| Crystal | System | Theory | Remark | Result |
|---|---|---|---|---|
| low-density a-InGaZnO4 model with ρ = 5.24 g·cm⁻³ | O atom (bonded to 2 In and 2 Zn; 2.79 Å from the defect) at interstitial H (charge -1; as H on metal; nearest metals Ga at 1.6 Å, Zn at 2.4 Å, Zn at 2.4 Å, Zn at 2.8 Å and In at 3.0 Å) | HSE06 on r2SCAN geometries | such values missed their lab check; a learned potential made the glass; usually not the lowest form at this charge | quadrupole coupling C_Q of ¹⁷O -1.91 MHz |
| 4H-SiC | point defect Ta_{i}, 4H polytype, charge 0, spin 1/2, about C3v symmetry, nucleus: C with 4 Si at 1.87 to 1.89 Å, 5.03 Å from the atom with the most spin, mean of 3 alike | DFT-HSE06 | - | isotropic ¹³C hyperfine coupling a 11.6 MHz; axial ¹³C hyperfine coupling b (A∥ = a + 2b) 0.56 MHz; net spin on the atom (in its Voronoi cell) 0.006 electrons; net s spin on the atom (in its PAW sphere) 0.002 electrons; net p spin on the atom (in its PAW sphere) 0.002 electrons |
| P2O5-SiO2 glass with an atomic ratio Si:P of 8:1 (model composition Si32P4O74) | reaction Si-O + HF → Si-F + H-O of one molecule with one Si-O bond, single reaction site picked for a low TS: breaking bond 1.62 Å, first shell of attacked Si 4 O, first shell of leaving O 2 Si, angle at leaving atom 132° | r2SCAN+rVV10 | this method missed its lab check on reaction energies; the glass is a bond-switching model | free energy of reaction (each gas at 1 bar, 25 °C) -0.12 eV; free energy of reaction (each gas at 1 bar, 400 °C) 0.44 eV; free energy of reaction (each gas at 1 bar, 900 °C) 1.16 eV |
| Be/O co-doped Al0.67Sc0.33N (8.33% Be on metal sites, 8.33% O on anion sites) constrained to the flat-layered hexagonal geometry | 0 GPa, Al28Sc16Be4N44O4 quasirandom supercell, single configuration | r2SCAN+rVV10 | - | volume per cation site 21.52 Å³; c/a ratio 1.279 |
| Si | Pt_{Si}-C_{i} pair, charge -1, spin 1/2, about Cs symmetry, nucleus: Si with 4 Si at 2.33 to 2.37 Å, 3.29 Å from the atom with the most spin, mean of 2 alike | DFT-HSE06 | the isotropic part lacks core polarization | principal ²⁹Si hyperfine value (smallest in size) -46.3 MHz; principal ²⁹Si hyperfine value (middle in size) -46.8 MHz; principal ²⁹Si hyperfine value (largest in size) -62.4 MHz |
| H-covered GaP(001)-2×2 | reaction H(g) + H* → H2(g) (abstraction by a radical) at a surface P atom, every dimer bearing a single H, lateral cell area of 1.18 nm² | rev-vdW-DF2//r2SCAN+rVV10 | not checked against measurements | reaction energy (from the separated reactants to the separated products) -1.41 eV |
| non-crystalline Si3N4 with 4.3 surface NH2 and 4.3 surface NH per square nanometer | reaction MoCl5 → MoCl5* (in which the surface's Si-N bond parts), 1.16 nm² supercell, gas pressure 10 Pa | transition-state theory on HSE06-D3(BJ)//r2SCAN+rVV10 | r2SCAN+rVV10 missed its lab check on sticking probabilities; includes a surface proton's move; its edge-sharing tetrahedra may be unusually reactive; one patch of a glass that a learned potential made; the slab has a lower form; with estimated vibrations | log10 of the rate constant of the reaction from the adsorbed state in s⁻¹ (250 °C) -2.0 |
| amorphous In-Ga-Zn oxide (In:Ga:Zn = 3:1:1) | O atom (bonded to 4 In at 2.13 to 2.30 Å), defect-free, quenched sample 4 | HSE06 on r2SCAN geometries | such values missed their lab check; a learned potential made the glass | quadrupole coupling C_Q of ¹⁷O 2.25 MHz |
| In at the Σ13 (320)[001] symmetric tilt grain boundary in fcc Cu | substituting for Cu 1.3 Å from the boundary plane, one solute atom per 0.69 nm² | DFT-r2SCAN | this method missed its lab check | segregation energy from a substitutional site in bulk Cu (negative if bound) -0.29 eV |
| bare Mo(110) slab | surface Mo atom (bonded to 10 Mo, and to C and Al of the adsorbate; 0.1 Å above the adsorbate-free surface's top heavy atom) beside reacted AlMe2Cl (split into C2H6Al (on Mo) and Cl (on Mo)), adsorbed at an areal density of 0.89/nm² | RPBE ΔSCF on r2SCAN+rVV10 geometries | its lab check passed, but had no case like this; other products may be lower | core-level Mo 3d5/2 binding energy (from the Fermi level, calibrated to one measured line) 227.76 eV; core-level Mo 3d5/2 binding-energy shift (relative to the substrate's own line) -0.13 eV |
| Ru(0001) (clean surface) | HfI4 adsorbed on a full inhibitor layer of acetylacetone (enol) (bound by Hacac → C5H7O2* + ½ H2; 2.5 per nm²), 1.57 nm² supercell, gas pressure 10 Pa | transition-state theory on r2SCAN+rVV10 | not checked against measurements; with estimated vibrations | log10 of the equilibrium fractional coverage by the intact molecule, ignoring reactions (250 °C) -7.6 |
| SiMe3Cl adsorbed on hydroxylated wurtzite ZnO(10-10), with 3.0 terminal OH, 3.0 bridging OH and 3.0 H2O per nm² | coverage 0.75 per nm², reacted: split into SiC3H10O (with OH from the surface, unbound) and Cl (on Zn), 1 Si-Cl bond opened | HSE06-D3//r2SCAN+rVV10 | not checked against measurements; other products may be lower | reactive adsorption energy from the gas (negative if exothermic) -1.46 eV |
| CH3C/NiSi2(111) (Si-terminated) | - | optB88-vdW//rev-vdW-DF2 | the same calculation in rev-vdW-DF2 missed its lab check | formation energy (against CH4(g) and H2(g)) 2.45 eV |
| clean monoclinic HfO2(-111) surface | etch step NF3(g) → F (on 1 Hf) + NF2 (on 1 Hf) (NF3 breaking its N-F bond), surface unit cell of 1.31 nm² | RPBE//r2SCAN+rVV10 | not checked against measurements; its electronic state is in doubt | reverse barrier 0.53 eV |
| O-covered Al(110) at a coverage of 2.2 O atoms/nm², starting from the clean surface | removal of one surface atom as AlO(g), surface unit cell of 0.90 nm² | rev-vdW-DF2//r2SCAN+rVV10 | not checked against measurements; an upper bound | removal energy (at the easiest site found, with any ligands taken from the surface) 5.02 eV |
| the reaction SiHCl3* → SiCl3* + H* on Co/Si-terminated CoSi(100) precovered with 7.7 O per nm² | 1.17 nm² cell | harmonic transition-state theory on RPBE//rev-vdW-DF2 | the surface itself rearranges; the layer rearranges into a lower form than its reference; an adsorbed state may be short-lived; the layer has a lower arrangement that the search missed; counts from the reactant's rearranged layer; the barrier may be too low, as DFT didn't follow the whole path | log10 of the backward rate constant in s⁻¹ (300 °C, per site at unit coverages) -2.8 |